Computed values

Q: What does ωB97M-V//ωB97X-D3(BJ) give for the gas-phase dissociation Et2S2 → CH3CH2SSCH2 + CH3 (parent molecule: diethyl disulfide) (remark: not checked against measurements)?
A: The bond dissociation energy at 0 K is 3.57 eV.

Task: estimate the r2SCAN-D4//ωB97X-D3(BJ) result for the vapor-phase elimination of atomic H from CF3COOH to give CF3CO2 (parent molecule: trifluoroacetic acid) (remark: not checked against measurements).
Answer: bond dissociation energy at 0 K 4.40 eV

Q: What does ωB97M-V//ωB97X-D3(BJ) give for the gas-phase dissociation SnI3 → SnI2 + I (remark: not checked against measurements)?
A: The bond dissociation energy at 0 K is 0.96 eV.

Task: estimate the CCSD(T)//ωB97X-D3(BJ) result for the vapor-phase elimination of atomic F from SnHF to give SnH (remark: not checked against measurements).
Answer: bond dissociation energy at 0 K 4.94 eV

Task: estimate the ωB97M-V//ωB97X-D3(BJ) result for the vapor-phase elimination of atomic F from SiH2F to give SiH2 (remark: not checked against measurements).
Answer: bond dissociation energy at 0 K 5.25 eV

Q: What does CCSD(T)//ωB97X-D3(BJ) give for the reaction Si(CF3)2(g) → Si(CF3)(g) + CF3(g) (remark: not checked against measurements)?
A: The bond dissociation energy at 0 K is 2.97 eV.

Task: estimate the PBE0-D3(BJ)//ωB97X-D3(BJ) result for the gas-phase dissociation Nb(NtBu)F2 → NbF2 + NtBu (remark: not checked against measurements).
Answer: bond dissociation energy at 0 K 5.03 eV

Task: estimate the ωB97M-V//ωB97X-D3(BJ) result for the gas-phase dissociation AsF3 → AsF2 + F (remark: not checked against measurements).
Answer: bond dissociation energy at 0 K 4.96 eV

Task: estimate the CCSD(T)//ωB97X-D3(BJ) result for the gas-phase dissociation VO(OiPr) → VO + OiPr (remark: not checked against measurements; some of this molecule's thresholds have a large triples correction).
Answer: bond dissociation energy at 0 K 4.22 eV

Task: estimate the ωB97M-V//ωB97X-D3(BJ) result for the vapor-phase elimination of atomic F from SiF(NH3) to give Si(NH3) (remark: not checked against measurements).
Answer: bond dissociation energy at 0 K 5.97 eV

Q: What does r2SCAN-D4//ωB97X-D3(BJ) give for the gas-phase dissociation AlH3(OMe2) → AlH2(OMe2) + H (remark: not checked against measurements)?
A: The bond dissociation energy at 0 K is 3.56 eV.

Task: estimate the ωB97M-V//ωB97X-D3(BJ) result for the vapor-phase elimination of atomic H from WH2Cl2 to give WHCl2 (remark: not checked against measurements).
Answer: bond dissociation energy at 0 K 2.92 eV

Task: estimate the CCSD(T)//ωB97X-D3(BJ) result for the gas-phase dissociation MoOCl(OMe) → MoO(OMe) + Cl (remark: not checked against measurements; some of this molecule's thresholds have a large triples correction).
Answer: bond dissociation energy at 0 K 4.27 eV

Q: What does B2GP-PLYP-D3(BJ)//ωB97X-D3(BJ) give for the reaction Sb(SiH3)2(g) → Sb(SiH3)(g) + SiH3(g) (remark: not checked against measurements)?
A: The bond dissociation energy at 0 K is 2.36 eV.

Task: estimate the PBE0-D3(BJ)//ωB97X-D3(BJ) result for the vapor-phase elimination of atomic H from WH2F3 to give WHF3 (remark: not checked against measurements).
Answer: bond dissociation energy at 0 K 2.10 eV

Q: What does r2SCAN-D4//ωB97X-D3(BJ) give for the vapor-phase elimination of atomic F from IrHF to give IrH (remark: not checked against measurements; a ground state's spin is unsure)?
A: The bond dissociation energy at 0 K is 4.06 eV.

Q: What does B2GP-PLYP-D3(BJ)//ωB97X-D3(BJ) give for the gas-phase dissociation Ni(C2Me2)(CO)2 → Ni(C2Me2)(CO) + CO (C2Me2: 2-butyne) (remark: not checked against measurements)?
A: The bond dissociation energy at 0 K is 1.83 eV.

Q: What does PBE0-D3(BJ)//ωB97X-D3(BJ) give for the vapor-phase elimination of atomic I from MoO2I to give MoO2 (remark: not checked against measurements)?
A: The bond dissociation energy at 0 K is 3.20 eV.

Task: estimate the B2GP-PLYP-D3(BJ)//ωB97X-D3(BJ) result for the gas-phase dissociation Si(O)H2 → SiH2 + O (remark: not checked against measurements).
Answer: bond dissociation energy at 0 K 6.31 eV

Task: estimate the ωB97M-V//ωB97X-D3(BJ) result for the vapor-phase elimination of atomic H from MoHF2 to give MoF2 (remark: not checked against measurements).
Answer: bond dissociation energy at 0 K 2.71 eV

Q: What does PBE0-D3(BJ)//ωB97X-D3(BJ) give for the vapor-phase elimination of atomic H from SnH(NH2) to give Sn(NH2) (remark: not checked against measurements)?
A: The bond dissociation energy at 0 K is 2.60 eV.

Q: What does PBE0-D3(BJ)//ωB97X-D3(BJ) give for the gas-phase dissociation MeCpH → C5H5 (SMILES [C]1=CC=CC1) + CH3 (parent molecule: 1-methylcyclopentadiene) (remark: not checked against measurements)?
A: The bond dissociation energy at 0 K is 4.54 eV.

Q: What does CCSD(T)//ωB97X-D3(BJ) give for the vapor-phase elimination of atomic Cl from IrHCl3 to give IrHCl2 (remark: not checked against measurements)?
A: The bond dissociation energy at 0 K is 2.30 eV.

Q: What does r2SCAN-D4//ωB97X-D3(BJ) give for the vapor-phase elimination of atomic Cl from CClBr2I to give CBr2I (remark: not checked against measurements)?
A: The bond dissociation energy at 0 K is 2.69 eV.